Computed values

Within r2SCAN, an In atom (with a share of the trapped electrons; neighbours O at 2.09, 2.17, 2.18 and 2.25 Å; nearest metal In at 3.02 Å; 2.69 Å from the defect) at interstitial H (charge -1; as a hydroxyl; nearest metals Ga at 2.3 Å, In at 2.6 Å, In at 2.7 Å, Ga at 2.7 Å and Ga at 2.7 Å) in amorphous In-Ga oxide (In:Ga = 1:1) (remark: a learned potential made the glass; metals trap two of the electrons, and in HSE06 such forms are almost never as stable as charge +1; includes a lasting rearrangement of the glass) is found to have a s-electron gain inside the atomic sphere vs. the same atom with no defect of 0.09.
Within ωB97M-V/SMD//B3LYP-D4, hydrolytic cleavage of the Si-O linkage of Si(C<sub>6</sub>H<sub>5</sub>)(OH)<sub>2</sub>-OSiH<sub>3</sub> in neutral water (cluster model, low-k film or silane monolayer) (associative pathway in pure water, 3 extra explicit H2O) (remark: this method missed its lab check) is found to have an electronic complexation energy (reactant complex minus separated reactants) of -50.2 kJ mol⁻¹, a ΔE<sub>elec</sub> of TS1 (Si-O formation) vs. separated reactants of -4.0 kJ mol⁻¹, an electronic energy ΔE of the first intermediate (an adduct) with the separated reactants as zero of -5.5 kJ mol⁻¹, an electronic energy of the second saddle point (H transfer) relative to the separated-reactant asymptote of 34.7 kJ mol⁻¹, an electronic energy of the adduct intermediate IM2 with respect to the separated reactants of 25.9 kJ mol⁻¹ and an electronic energy of TS3 (Si–O bond cleavage and H transfer) relative to separated reactants of 26.7 kJ mol⁻¹.
Within r2SCAN, an O atom (bonded to 3 In and 2 Zn; 2.85 Å from the defect) at interstitial H (charge -1; as H on metal; nearest metals In at 1.8 Å, In at 1.9 Å, Zn at 2.2 Å, Zn at 3.5 Å and In at 3.5 Å) in a-InZnO (In:Zn = 5:1) (remark: such values missed their lab check; a learned potential made the glass; usually not the lowest form at this charge) is found to have an oxygen-17 quadrupolar coupling C_Q of 1.45 MHz and an asymmetry η<sub>Q</sub> of the quadrupole coupling tensor of 0.30.
Within r2SCAN, TiO<sub>2</sub> in No. 136 (rutile-type lattice, shear plane (110), shear direction [001], with relaxation of all other stresses) (remark: past the first instability in r2SCAN) is found to have a strain normal to the shear plane at 24.5% shear strain of 2.8 %, a strain normal to the shear plane at 26.2% shear strain of 3.3 % and a strain normal to the shear plane at 28% shear strain of 3.8 %.
inward diffusion of O at the TiN(100) surface (5.6 O/nm² adlayer (4/cell), weakest-bound atom, subsurface ≤ 2.15 Å deep → 2.15–4.3 Å deep, most stable site of each range, rest on the surface) was studied in RPBE on rescaled rev-vdW-DF2 geometries (remark: not checked against measurements; a host atom moved far off its site; the saddle leads to a state with a displaced host atom; not the effective barrier, as the route passes a lower minimum that would trap the atom), where its saddle-point energy relative to the initial site, ZPE not included equals 2.08 eV.
The v<sub>O</sub>–Ca<sub>Ga</sub> complex in beta-Ga<sub>2</sub>O<sub>3</sub> (charge +2, spin 1/2, on the Ga site with 4 O at a mean 1.84 Å and the O site with 3 Ga at a mean 1.91 Å, about C1 symmetry, nucleus: Ga with 6 O at 1.92 to 2.08 Å, 2.06 Å from the atom with the most spin) was studied in HSE06 (remark: the sign means little, as η is near 1), where its ⁶⁹Ga nuclear quadrupole coupling eQV_zz/h equals -13.0 MHz and its asymmetry of the EFG tensor equals 0.90.
a single Mn adatom on bare GaAs(110) was studied in r²SCAN+rVV10, where its closest Ga separation at the energetically most favourable adsorption site equals 2.50 Å, its vertical distance above the outermost atom of the clean surface, at the minimum-energy site equals 0.48 Å, its QTAIM (Bader) charge at the minimum-energy site equals 0.77 e and its adatom local spin magnetic moment, magnitude, by Hirshfeld analysis at the energetically most favourable site equals 4.66 Bohr magnetons.
the aqueous conversion of [Sb(H3SiO4)2(OH)(H2O)] (seesaw, singlet, ligand bound by 2 O, protonated at O ×6) to [Sb(H3SiO4)2(OH)] (trigonal pyramidal, singlet, ligand bound by 2 O, protonated at O ×6) (balanced by liquid water; ligand, in any protonation state: silicate) was studied in r²SCAN-D4/SMD//B3LYP-D4 with no outer waters (remark: not checked against measurements), where its standard Gibbs energy change at 25 °C equals 0.2 kJ mol⁻¹.
Within HSE06, N on O's site near the interface of amorphous HfO2 on amorphous InGaZn4O7 (1.7 Å into the amorphous HfO2 from interface 2, at a site bonded to 3 Hf) (remark: one site in one model) is found to have a net spin moment, q = 0 of 1 Bohr magnetons, a d(N–Hf), shortest bond of the N atom, q = 0 of 2.125 Å, a Q(N) from IAO analysis, charge state 0 of -0.73 e and a highest Hirshfeld atomic spin density, on N, q = 0 of 0.67 Bohr magnetons.
Within rev-vdW-DF2, a bilayer of H-MoSeTe (Se-Mo-Te from the bottom) on H-MoSeTe (Te-Mo-Se from the bottom) in AbA BaB stacking (stacking listed bottom to top, anions in uppercase) (remark: not checked against measurements; sensitive to the choice of valence shells) is found to have a vdW gap d<sub>vdW</sub> (atomic plane to atomic plane) of 3.123 Å.
Within r2SCAN, an O atom (bonded to 1 In, 1 Ga and 1 Zn; 3.74 Å from the defect) at interstitial H (charge +1; as a hydroxyl; nearest metals Zn at 2.3 Å, Zn at 2.4 Å, Ga at 2.4 Å, Ga at 2.5 Å and In at 3.0 Å) in a-In–Ga–Zn–O with cation ratio In:Ga:Zn = 2:3:1 (remark: such values missed their lab check; a learned potential made the glass) is found to have an oxygen-17 quadrupolar coupling C_Q of 5.34 MHz and an asymmetry η<sub>Q</sub> of the quadrupole coupling tensor of 0.81.
Within LDA on r²SCAN+rVV10 geometries, a shorted capacitor of polar (Pca21) ZrO2 (001) between IrAl(110) electrodes (8 cation planes thick, CsCl-type IrAl strained to fit the film, abrupt single-domain model, polarization counted from cubic fluorite) (remark: the same calculation in r2SCAN+rVV10 missed its lab check; includes any change in the interface's bonding) is found to have a change in the interfacial barrier E<sub>C</sub> − E<sub>F</sub> on ferroelectric switching (P away from minus toward the electrode) of -0.38 eV.
Within HSE06-D3(BJ)//r²SCAN+rVV10, the etch step (*Si)2(*SiCl)SiCl + ClF(g) → (*Si)2SiClF + *SiCl2 (ClF breaking the Si-Si dimer bond) on Cl-terminated Si(100)-(2×1) (one Cl per dimer atom) (periodic slab with a lateral area of 1.18 nm²) (remark: not checked against measurements) is found to have a ΔE<sub>ads</sub> prior to reaction (< 0 when bound) of -0.16 eV and a ΔE<sub>r</sub> for the best of the sites examined (separated reactants to product) of -3.80 eV.
Within rev-vdW-DF2, an ordered monolayer of the carboxylic acid C7H5F9O2 (R-COOH → RCOO* + H*, R = 1H,1H,2H,2H-perfluorohexyl, H* on a surface anion) on bare α-Al2O3(0001) (3.41 molecules per nm², 2 per cell) (remark: not checked against measurements) is found to have an average reaction energy per adsorbate (uncoated surface and gas as reference, negative = favourable) of -2.74 eV and a SAM formation energy per area vs the unfunctionalized surface and gas-phase precursor (favorable when negative) of -9.3 eV/nm².
H2O2 adsorbed on Ir(111) precovered with 7.8 CO per nm² (1.03 nm² cell) was studied in rev-vdW-DF2, where its O–H bond length in the adsorbate equals 0.98 Å and its r(O–O) within the adsorbate equals 1.47 Å.
the aqueous conversion of [Zr(C2H3O2)(OH)2(H2O)5]⁺ (dodecahedral, singlet, ligand bound by 1 carboxyl O) to [Zr(C2H3O2)(OH)2(H2O)4]⁺ (dodecahedral, singlet, ligand bound by 2 carboxyl O) (balanced by liquid water; ligand, in any protonation state: acetate) was studied in r²SCAN-D4/SMD//B3LYP-D4 with no outer waters (remark: not checked against measurements), where its standard Gibbs energy change at 25 °C equals -13.3 kJ mol⁻¹.